First-principles data

At the DFT-r2SCAN level, triclinic Li6AsS5At (P1, no. 1) shows a conduction-band density-of-states effective mass of 0.35 m_0, a Nc at room temperature of 5.2e+18 cm^-3, an energy separation between the two lowest conduction bands of 2.57 eV, a mh* of 2.1 m_0, a mh* (DOS) of 2.8 m_0 and a Nv at room temperature of 1.2e+20 cm^-3. According to DFT-r2SCAN, K2CaSi4O10 (P-1) has a conduction-band density-of-states effective mass of 0.53 m_0, a Nc at room temperature of 9.6e+18 cm^-3, an energy separation between the two lowest conduction bands of 1.48 eV, a mh* of 17 m_0, a mh* (DOS) of 13 m_0 and a Nv at room temperature of 1.2e+21 cm^-3.